Simulation summary

- HfSnPt<sub>2</sub>Se<sub>8</sub> (hafnium tin platinum selenide) [P2/m], +2.4% [100] uniaxial strain: HSE06+D3(BJ) calculated direct gap E<sub>g</sub>,dir 0.753 eV, E<sub>strain</sub> 3.924 meV atom⁻¹, tension-positive uniaxial stress 2.387 GPa
- SnCdHg<sub>3</sub>S<sub>5</sub> (tin cadmium mercury sulfide) [R3m]: DFT (LDA) E<sub>form</sub> -0.3 eV/atom
- CoNi<sub>3</sub>Si<sub>8</sub> (cobalt nickel silicide) [Pm-3m]: DFT (LDA) average volume per atom 13 A^3/atom
- NaO<sub>3</sub> (sodium oxide) [P2<sub>1</sub>]: DFT-r2SCAN density of states N(E) averaged over approximately E<sub>F</sub> ± 0.2 eV 1.146 states/eV per atom